Calculated properties

## Pt(111) (clean surface), reaction MoO2Cl2 → MoO2Cl* + Cl* at a full inhibitor layer of (dimethylamino)trimethylsilane (bound by SiMe3(NMe2) → SiC5H14N* + ½ H2; 1.8 per nm²), less one molecule per cell,, simulation cell cross-section 1.67 nm²
rev-vdW-DF2//r2SCAN+rVV10 results
remark: not checked against measurements; an unconfirmed saddle
saddle-point energy relative to the isolated reactants: -1.58 eV
change in transition-state energy due to the inhibitor (inhibited − uninhibited, most favorable site on each): -0.49 eV

## diamond-cubic Ge in Fd-3m, Sn on Ge's site next to interstitial H, net spin 1 μB at charge 0 and 0 μB at charge -1
HISS + one-dimensional multiphonon theory with HSE06 coupling results
remark: one charge is never the lowest (negative U); other routes probably dominate; such values missed their lab check badly, and real capture can be far faster
electron-capture cross section of the 0 charge state at 300 K, direct multiphonon process: 1.8e-22 cm²

## the gas-phase reaction SiH3(OtBu) → SiH2 + tBuOH
PBE0-D3(BJ) results
remark: not checked against measurements
298 K reaction enthalpy: 314.2 kJ/mol
ΔS(298 K, 1 bar) for the reaction: 154 J/(mol K)

## 3C-SiC in F-43m, cubic, Sc_C center, defect charge +1, off-center Sc resembling an interstitial next to a vacancy, scattering by free carriers excluded, 1e20 defects per cm³
r2SCAN + T-matrix and Boltzmann transport results
remark: this method missed its lab check on dopants that give free carriers; the defect's scattering is probably a little low; may not be converged in the phonon mesh
reduction in lattice thermal conductivity at 300 K: 61 %
increase in inverse thermal conductivity at 300 K: 3.1 m K/kW

## Li2AgSn2 in I4_1/amd, tetragonal, r2SCAN-relaxed structure
LAK + Boltzmann transport with a constant mean free path results
remark: the same calculation in r2SCAN missed its lab check
low-field Hall coefficient R0 for H ∥ a at T = 295 K: 8.45 ×10⁻¹⁰ m³/C
weak-field ordinary Hall constant at 295 K for a c-axis field (positive if hole-like): 5.31 ×10⁻¹⁰ m³/C
orientationally averaged weak-field ordinary Hall coefficient at 295 K: 7.40 ×10⁻¹⁰ m³/C

## Si0.5Ge0.5(100)-(2×1), with one H on each dimer atom versus amorphous SiO2 with 4.1 OH per nm², initial uptake of PH3 with no inhibitor, precursor gas at 10 Pa
transition-state theory on rev-vdW-DF2//r2SCAN+rVV10 (no better than guessing on published processes) results
remark: this method missed its lab check on sticking probabilities; first steps on ideal surfaces, not a film's selectivity; one patch of a glass that a learned potential made; the limits are for a further step that takes 1 s or no time; the slab has a lower form; this approach missed its lab check on selectivity
log10[r_uptake(H-terminated SiGe)/r_uptake(SiO2)] at 400 °C (lower bound): 2.7
log10[r_uptake(H-terminated SiGe)/r_uptake(SiO2)] at 500 °C (lower bound): 1.0
log10[r_uptake(H-terminated SiGe)/r_uptake(SiO2)] at 600 °C (lower bound): 0.9
upper limit of log10 uptake-rate selectivity for H-terminated SiGe over SiO2 at 400 °C: 7.9
upper limit of log10 uptake-rate selectivity for H-terminated SiGe over SiO2 at 500 °C: 6.9
upper limit of log10 uptake-rate selectivity for H-terminated SiGe over SiO2 at 600 °C: 6.2

## gaseous Ge(O)Me, name: methyloxogermanium
ωB97M-V without VV10//ωB97X-D3(BJ) results
remark: not checked against measurements
rotationally averaged electronic polarisability in the static limit: 7.63 Å3

## initially bare Cu(100), after adsorbing 7.9 I per nm², removal of one surface atom as Cu(g), 1.01 nm² cell
RPBE//r2SCAN+rVV10 results
remark: not checked against measurements; a rebuilt layer, which a real surface needn't reach; an upper bound
removal energy at the easiest site found, with any ligands taken from the surface: 2.91 eV

## O-vacancy defect in an a-In-Zn-O film composition of In:Zn = 1:2 (atomic), 156-atom model no. 2
DFT-r2SCAN results
remark: a learned potential made the glass; not checked against measurements
mean energy over all O sites relative to the most stable form found, charge +2, each only locally relaxed: 1.43 eV
spread (standard deviation) of the site energies over all O sites in charge state +2, each locally relaxed: 0.58 eV

## the product complex of the gas-phase silylation Al(CH3)2Cl + SiHCl3 → Al(SiCl3)(CH3)2 + HCl, singlet
ωB97X-D3(BJ) results
hydrogen–chlorine distance for the bond that the reaction forms: 1.31 Å
Mayer bond order (MBO) of the H–Cl bond created during the reaction: 0.87

## La- and Nb-codoped o-HfO2 (Pca2₁), La at 3.12% and Nb at 3.12% of the cation sublattice, fully relaxed, single Hf30LaNbO64 SQS
r2SCAN+rVV10 results
volume per cation site: 33.44 Å3
average anion off-centring along the polar direction, relative to the fluorite sites: 0.285 Å

## gas-phase dissociation CF3COMe → CF3 + CH3CO, parent molecule: 1,1,1-trifluoroacetone
CCSD(T)//ωB97X-D3(BJ) results
remark: not checked against measurements
energy required to break the bond at T = 0 K: 3.63 eV

## hydrogenated amorphous silicon carbonitride (a-SiCN:H, 39 at.% H, Si36N22C28H54 cell), reaction Si-C + HF → Si-F + H-C of one molecule with one Si-C bond, at one 1.85 Å bond picked as typical, with the attacked Si bonded to 1 H, 1 N and 2 C, and the leaving C to 1 H and 3 Si at angles of 106°, 110° and 116° to the bond, at the transition state
r2SCAN+rVV10 results
remark: the glass is a bond-switching model
Bader charge on the attacked Si atom: 2.89 e
leaving C Bader charge: -1.96 e
partial charge (Bader) on the molecule's F: -0.82 e
Bader effective charge of the H atom that undergoes transfer: 0.38 e

## amorphous InGaZnO_x (In/Ga/Zn molar ratio 2/1/1), Ga atom (bonded to 4 O; 3.21 Å from the defect) at interstitial H (charge +1; as a hydroxyl; nearest metals In at 2.6 Å, In at 2.7 Å, In at 2.7 Å, Zn at 2.8 Å and Ga at 3.2 Å)
DFT-r2SCAN results
remark: not checked against measurements; a learned potential made the glass; without the cell's charged background, about 0.2 eV higher per unit of positive charge; with the core hole its sign may differ
Ga 1s XPS binding energy shift (initial-state approximation) referenced to the mean of all Ga sites in the defect-free film: 0.01 eV
initial-state ΔBE(Ga 1s) vs. the same atom without the defect: 0.15 eV

## Si2N2O in Cmc2_1, orthorhombic, Cu_Si center, charge state 0, total spin 3/2, approximate point group C1
DFT-HSE06 results
sum of Cu atomic spin populations: 0.94 electrons
sum of N atomic spin populations: 1.78 electrons
sum of O atomic spin populations: 0.23 electrons
sum of Si atomic spin populations: 0.05 electrons

## *CH3C(CH)O → *CH3CCH + *O on the N/Ti-terminated TiN(100) facet
optB88-vdW//rev-vdW-DF2 results
remark: the same calculation in rev-vdW-DF2 missed its lab check
Ea from the adsorbed reactant: 1.49 eV

## silicon (001)-2x1 passivated with hydrogen except at the sites involved, reaction AlCl3(g) → AlCl2* + Cl* (dissociative adsorption) at the two atoms of one dimer (bare Si and bare Si), slab area 2.36 nm² per cell
r2SCAN+rVV10 results
remark: not checked against measurements
reactant adsorption energy (negative if bound): -2.32 eV
energy of reaction from isolated reactants to product: -2.14 eV

## dissociation of adsorbed Ta(CH2) into adsorbed Ta and adsorbed CH2 on the Al-terminated Al3Ta(110) surface
rev-vdW-DF2 results
remark: the saddle has no imaginary mode on a rigid slab
TS Ta···C distance (bond cleavage): 5.49 Å
Bader charge on the adsorbate in the transition state (net): -2.61 e
zero-point energy contribution to the forward activation barrier: 0.03 eV

## CFBrI + F channel of gas-phase CF2BrI dissociation
ωB97M-V//ωB97X-D3(BJ) results
remark: not checked against measurements
energy required to break the bond at T = 0 K: 4.84 eV

## Co(0001) with 1.2 Cl per nm² on its terrace, etch step *CoCl + *Cl → CoCl2(g) (the Co is an adatom, and takes Cl from the terrace), 0.84 nm² cell
RPBE//r2SCAN+rVV10 results
remark: not checked against measurements
energy of reaction to the adsorbed products, desorption energy not included: 0.23 eV

## thermal ALD of PtSi on Si-terminated PtSi(011) (axes b < a < c) from Pt(CH3)2(CO)2, then SiH2I2, doses: 10 Pa for 2 s then 100 Pa for 10 s, with 5 s purges
a mean-field microkinetic model on optB88-vdW//rev-vdW-DF2 (worse than guessing on published processes) results
remark: this model missed its lab check; growth from the precursor alone may be false; the model has no sink for the precursor's carbon, so any that stays limits growth; saturation is unsure, as dense layers rebuild the surface; no growth of PtSi, with solid SiC favoured; that may be false, as this functional puts deposition too far uphill
net Pt deposition per ALD cycle at 100 °C: 0.00 atoms/nm²
net Si deposition per ALD cycle at 100 °C: 0.00 atoms/nm²

## Zr-substituted InGaZnO4 (R3m, 25% of the In sublattice, 3.1×10²¹ cm⁻³), host crystal with unmixed Ga and Zn layers at its undoped r2SCAN lattice constants, regularly spaced neutral dopants, without spin-orbit effects
DFT-r2SCAN results
remark: not checked against measurements
ΔEV on doping (host-core aligned): -0.017 eV
remaining spectral weight at the top of the valence band: 98 %
fraction of the valence band edge state on zirconium: 0.0 %
CBM energy of the doped crystal relative to the pristine CBM, after alignment at the host cores: 0.160 eV
unfolded spectral weight of the conduction band minimum: 93 %
Zr character of the CBM: 1.7 %

## monoclinic HfO2 in P2_1/c, monoclinic, In_i diffusion, path: the lowest for long-range travel within one plane, charge +1
DFT-r2SCAN results
remark: a rival form or path lies close; not checked against measurements
activation energy for migration under hydrostatic strain, volume change -1.5%: 2.251 eV
activation energy for migration under hydrostatic strain, volume change +1.5%: 2.053 eV
migration energy at -2% biaxial strain in the (001) plane: 2.461 eV
migration energy at +2% biaxial strain in the (001) plane: 1.809 eV
migration barrier Em, uniaxially stressed along [100] to -1% strain: 2.228 eV
migration barrier Em, uniaxially stressed along [100] to +1% strain: 2.104 eV

## gas-phase reaction SnF2 → SnF + F
a collision-limit estimate on PBE0-D3(BJ) results
remark: not checked against measurements; spin-orbit coupling is treated only roughly
upper-bound log10 k(p→∞) at 200 °C, with k in s⁻¹: -38.4
upper-bound log10 k(p→∞) at 300 °C, with k in s⁻¹: -28.9
upper-bound log10 k(p→∞) at 400 °C, with k in s⁻¹: -22.2

## gaseous BH3(AsH3), name: (arsine)trihydridoboron
binary-encounter-Bethe (BEB) theory on Hartree-Fock orbitals with an ωB97M-V threshold results
remark: not checked against measurements
Maxwellian electron-impact ionization rate coefficient at Te = 2 eV: 1.7e-16 m³/s
Maxwellian electron-impact ionization rate coefficient at Te = 3 eV: 1.6e-15 m³/s
Maxwellian electron-impact ionization rate coefficient at Te = 5 eV: 1.1e-14 m³/s
Maxwellian electron-impact ionization rate coefficient at Te = 10 eV: 6e-14 m³/s

## As + Pt system (two neutral atoms in free space), lowest-energy state found, zero impact parameter, as a function of c.m. collision energy
scalar-relativistic CCSD(T) results
remark: not checked against measurements
r_min at 300 eV: 0.920 Å
r_min at 1000 eV: 0.680 Å
r_min at 3000 eV: 0.503 Å

## asymmetric 35° grain boundary (4 -7 7)/(-8 -3 3) in D022 Al3Ti
LAK + Landauer transport results
remark: the same calculation in r2SCAN missed its lab check on pure metals' clean boundaries; a form of nearly equal energy has another resistance; without spin, though a magnetic state lies lower
specific resistance (resistance × area): 2.38 fΩ m²
mean electron reflection probability for incidence from the (4 -7 7) grain: 55.2 %
mean electron reflection probability for incidence from the (-8 -3 3) grain: 56.4 %
specific Landauer conductance (per unit area): 0.2346 ×10¹⁵ S/m²

## Pca21-phase Hf0.5Zr0.5O2 doped with 3.12% Al and 3.12% Y (cation-site basis) and containing 1.56% compensating O vacancies (O-site basis), fully relaxed, one Hf15Zr15AlYO63 special quasirandom structure (SQS), single-domain, x_1 along the long axis and x_3 along P, with P referenced to fluorite
r2SCAN+rVV10 results
clamped-ion term e33^(0): 0.58 C/m²
internal-strain contribution to the piezoelectric constant e33: -2.07 C/m²
elastic constant C33 without internal-strain relaxation: 436 GPa

## elementary step CCHCH2CCCH2CH2CHO* + O* → CCHCH2CCCH2CH2CO* + OH* on Ru(0001)
harmonic transition-state theory on rev-vdW-DF2 results
remark: this method missed its lab check on barriers; a lower path, on which other bonds change too, may exist
base-10 logarithm of the per-site forward rate constant in s⁻¹ at 200 °C and unit coverages: -3.1
base-10 logarithm of the per-site forward rate constant in s⁻¹ at 300 °C and unit coverages: -0.2
base-10 logarithm of the per-site forward rate constant in s⁻¹ at 400 °C and unit coverages: 1.8
log₁₀(k_−1/s⁻¹), reverse step, per site with θ = 1 for each reacting adsorbate, T = 300 °C: 1.0

## the reaction Ni(C2H5)Cl* + H* → NiCl* + C2H6* on Ni(111)
harmonic transition-state theory on rev-vdW-DF2 results
remark: this method missed its lab check on barriers; the saddle is only one stage's, and another may be higher; DFT didn't follow the whole path
base-10 logarithm of the per-site forward rate constant in s⁻¹ at 200 °C and unit coverages: 7.6
base-10 logarithm of the per-site forward rate constant in s⁻¹ at 300 °C and unit coverages: 8.6
base-10 logarithm of the per-site forward rate constant in s⁻¹ at 400 °C and unit coverages: 9.3
log₁₀(k_−1/s⁻¹), reverse step, per site with θ = 1 for each reacting adsorbate, T = 300 °C: 10.2

## gas-phase reaction WF6 + SiH3OSiOSiH3 → W(SiF(OSiH3)2)F5, second reactant: a molecular model of a twofold Si, which is a silylene; surface modeled: silica
ωB97X-D3(BJ) results
Hirshfeld charge on W in the product: 0.82 e
partial charge on the reaction-site silicon of the product (Hirshfeld): 0.48 e

## wurtzite AlN with Ca on 4.17% of the cation sites and Zr on 4.17% of the cation sites, stress-free, one quasi-random Al44Ca2Zr2N48 cell, single domain
DFT-PBEsol results
remark: not checked against measurements
33 component of the piezoelectric stress tensor e: 1.81 C/m²
31 component of the piezoelectric stress tensor e: -0.66 C/m²
15 component of the piezoelectric stress tensor e: -0.35 C/m²
e31,f: -1.35 C/m²